Simulation summary

[a collision-limit estimate on r²SCAN-D4//PBE0-D3(BJ)] gas-phase reaction MnBr(CO)5 → MnBr(CO)4 + CO (remark: not checked against measurements): common logarithm of an upper bound on the high-pressure-limit rate constant in s⁻¹ at 200 °C = 4.0, common logarithm of an upper bound on the high-pressure-limit rate constant in s⁻¹ at 300 °C = 6.6, common logarithm of an upper bound on the high-pressure-limit rate constant in s⁻¹ at 400 °C = 8.3
[transition-state theory on r²SCAN+rVV10] bare Cu(111), SiH2I2 adsorbed, 0.88 nm² cell (remark: the adsorbed molecule has a nearly broken bond): Ea(molecular desorption, 250 °C) in the Arrhenius rate law = 2.47 eV, log10 of the desorption prefactor of the molecularly adsorbed species in s⁻¹ at 250 °C = 16.5, base-10 logarithm of the rate constant for desorption of the intact molecule in s⁻¹ at 150 °C = -12.9, base-10 logarithm of the rate constant for desorption of the intact molecule in s⁻¹ at 250 °C = -7.3, base-10 logarithm of the rate constant for desorption of the intact molecule in s⁻¹ at 350 °C = -3.5, base-10 logarithm of the rate constant for desorption of the intact molecule in s⁻¹ at 450 °C = -0.7
[HSE06 on r²SCAN geometries] amorphous oxide with a metal composition of In:Ga:Zn = 5:1:6, O atom (bonded to 1 In and 3 Zn; 3.33 Å from the defect) at an O vacancy holding one H (charge -1; as H on metal; the missing O was bonded to 1 In and 3 Zn; nearest metals Zn at 1.6 Å, Zn at 1.8 Å, In at 2.0 Å, Zn at 2.2 Å and Zn at 3.1 Å) (remark: such values missed their lab check; a learned potential made the glass; it may ionize in a larger cell; metals trap two of the electrons, and in HSE06 such forms are almost never as stable as charge +1): C_Q(¹⁷O) = -2.97 MHz
[PBEsol on rescaled r²SCAN geometries] WSi₂ (tungsten disilicide) (I4/mmm), freestanding 2.27 nm (110) film, 10-monolayer film, J ∥ [1-10], 300 K (remark: not checked against measurements): width-normalised ballistic conductance for a chemical potential shift of -0.2 eV = 9.30 G₀/nm, width-normalised ballistic conductance for a chemical potential shift of -0.1 eV = 8.42 G₀/nm, width-normalised ballistic conductance for a chemical potential shift of +0.1 eV = 10.9 G₀/nm, width-normalised ballistic conductance for a chemical potential shift of +0.2 eV = 10.6 G₀/nm
[RPBE on r²SCAN+rVV10 geometries] one Cu atom on free-standing monolayer h-BN with a 21.8° tilt boundary of pentagons and heptagons, with N-N bonds (remark: the same calculation in r2SCAN+rVV10 missed its lab check): E_ads at the most favorable site, referenced to the isolated atom, positive for binding = 0.33 eV, penetration transition-state energy vs. free atom = 1.72 eV, energy change from an adatom on the pristine sheet to the most stable site = -0.45 eV, transition-state energy of through-layer migration, adatom on the pristine layer as reference = 1.61 eV
[PBE0-D3(BJ)//ωB97X-D3(BJ)] dissociation of an isolated SO₂F molecule into SOF and O⁻ upon capture of a free electron (remark: not checked against measurements): thermodynamic threshold energy at 0 K = 2.31 eV
[optB88-vdW//r²SCAN+rVV10] bare TiN(100), reaction Ru(tmm)(CO)3 → Ru(tmm)(CO)2* + CO* (Ru(tmm)(CO)3 = tricarbonyl(trimethylenemethane)ruthenium) at a full inhibitor layer of hexafluoroacetylacetone (enol) (bound by Hhfac → C5HO2F6* + ½ H2; 2.8 per nm²), 1.78 nm² cell (remark: not checked against measurements; from a constrained structure, not a true saddle; its electronic state is in doubt): ETS − E(separated reactants) = 3.33 eV, reaction barrier from the adsorbed state = 3.89 eV, ΔETS, inhibited minus uninhibited surface, each at its best site = 3.90 eV
[dielectric-dependent range-separated hybrid r²SCAN] N on P's site in free-standing monolayer phosphorene: equilibrium charge state at midgap = 0.00 e, one and only stable charge state = 0.00 e
[CCSD(T)//ωB97X-D3(BJ)] the gas-phase dissociation TaHF → TaH + F (remark: not checked against measurements; includes a large, rough spin-orbit shift; a ground state's spin is unsure): bond cleavage energy at 0 K = 6.29 eV
[DFT (LDA)] Sb-doped monoclinic ZrO₂ (P21/c) with Sb on 12.5% of cation sites and charge-compensating vacancies on 3.12% of O sites, unstressed, disorder represented by a single Zr₂₈Sb₄O₆₂ quasirandom cell (remark: not checked against measurements): shortest cell edge in the pseudocubic setting = 5.125 angstrom, intermediate pseudocubic lattice parameter = 5.165 angstrom, pseudocubic long-axis length = 5.328 angstrom
[r²SCAN+rVV10//rev-vdW-DF2] the reaction SiN(C(CH3)(NCH(CH3)2))(CH(CH3)2)* → iPr-amd* + Si* on Co(0001), iPr-amd: N,N'-diisopropylacetamidinate (remark: not checked against measurements; its magnetic state may differ from rev-vdW-DF2's): energy of reaction with all species adsorbed separately = 0.34 eV
[DFT (LDA)] tetragonal (P42/nmc) ZrO2 with Sc on 6.25% of the cation sites and compensating vacancies on 1.56% of the O sites, stress-free, one quasi-random Zr30Sc2O63 cell (remark: not checked against measurements): mean optical dielectric constant = 5.55
[DFT (r2SCAN)] InGaZnO₄ in the amorphous state, In atom (bonded to 5 O; 3.77 Å from the defect) at an O vacancy (charge 0; the missing O was bonded to 1 In, 1 Ga and 1 Zn; nearest metals Ga at 1.8 Å, In at 2.1 Å, Zn at 2.4 Å, Ga at 2.8 Å and Ga at 3.2 Å) (remark: such values missed their lab check, which had only other elements; a learned potential made the glass; it may ionize in a larger cell): ¹¹⁵In C_Q = 116 MHz, electric field gradient asymmetry parameter = 0.48
[r²SCAN+rVV10] clean Ru(0001) surface, band of the antisymmetric deformation of CH3 bonded to N (the lower in wavenumber of 2 such; 2 modes per cell) at the reacting site after the step Hf(NMe2)4 → Hf(NMe2)3* + NMe2*, cell area 1.0 nm² (remark: such values missed their lab check in r2SCAN+rVV10; the product may have lower forms): minimum harmonic wavenumber among the band's modes = 1361 cm⁻¹, maximum harmonic wavenumber among the band's modes = 1395 cm⁻¹
[rev-vdW-DF2] Si on B's site beside a vacancy of N in free-standing monolayer h-BN (remark: not checked against measurements): pairing energy (isolated defects minus complex) for neutral pair from neutral constituents = 3.53 eV
[RPA+rSE@PBEsol//r²SCAN+rVV10] HfCl₄ adsorbed on α-cristobalite SiO₂(101) with a mixed termination of 2.4 trimethylsiloxy and 2.4 OH nm⁻², molecular adsorption, coverage 0.61 nm⁻² (remark: not checked against measurements; distant slab atoms move, so it may depend on the cell's size; one of several forms of this termination): E_slab+ads − E_slab − E_ads,free = -1.03 eV
[DFT (r2SCAN)] amorphous In-Ga-Zn oxide (In:Ga:Zn = 1:4:1), In atom (bonded to 5 O at 2.09 to 2.25 Å), defect-free, quenched sample 1 (remark: such values missed their lab check, which had only other elements; a learned potential made the glass; the sign means little, as η is near 1): ¹¹⁵In C_Q = -243 MHz, electric field gradient asymmetry parameter = 0.98
[RPBE on rescaled r²SCAN geometries] Ti₂AlC (P6₃/mmc), boron interstitial (Bᵢ), in 1 bar B₂H₆ + 1 bar H₂, provided no compound precipitates (remark: not checked against measurements; beyond the dilute limit, so only a formal value): common logarithm of the equilibrium B-to-host atom ratio in solid solution at 100 °C = 0.9, common logarithm of the equilibrium B-to-host atom ratio in solid solution at 400 °C = 2.8, common logarithm of the equilibrium B-to-host atom ratio in solid solution at 800 °C = 3.9
[rev-vdW-DF2] reaction Al(N(CH3)2)(CH3)2* → Al(CH3)2* + N(CH3)2* on Mo(321): Al-N bond length in the transition state (breaking bond) = 2.56 angstrom, absolute value of the transition-state imaginary frequency, frozen slab = 138 cm⁻¹, Bader charge on the adsorbate in the transition state (net) = -0.29 e, ZPVE correction to the forward barrier height = -0.02 eV
[r²SCAN+rVV10] single zirconium adatom on an unsupported perfect monolayer of h-BN, relaxed adsorbed position, 72 atoms per periodic cell of the sheet: HOMO energy relative to the vacuum level on the atom's side = -3.16 eV, E_LUMO − E_vac (atom side) = -2.03 eV
[ωB97M-V//ωB97X-D3(BJ)] electron-impact cracking of ScCl₂Br gas to ScCl₂⁺ + Br + 2e⁻ (remark: not checked against measurements): thermodynamic threshold energy at 0 K = 11.51 eV
[ωB97M-V//ωB97X-D3(BJ)] gaseous RuH(CO)2, name: dicarbonylhydridoruthenium: cation relaxation energy (E_relaxed − E_neutral geometry) = -0.87 eV, energy change on structural relaxation of the anion after vertical electron attachment = -0.52 eV
[ωB97M-V/SMD//B3LYP-D4] first intermediate in the wet etching of silicon nitride by HF₂⁻(aq), modeled as Si-N bond breaking in the Si(NH₂)F₂-NH₂ cluster, 3 further explicit waters, etchant at 1 mol/L, associative path; at this point: adduct: WBI(Si–N_leaving) = 0.77, IAO atomic charge at the Si centre = 1.93 e, IAO-derived partial atomic charge on the N being displaced = -1.01 e
[rev-vdW-DF2] the reaction Sc(MeCp)2* → Sc(cyclo[C(CH2)CHCHCHCH])(MeCp)* + H* on Sc/Si-terminated ScSi(010) (axes c < a < b) (remark: this method missed its lab check; the barrier may be too low, as DFT didn't follow the whole path): intrinsic activation energy of the surface step, from the adsorbed reactant = 1.14 eV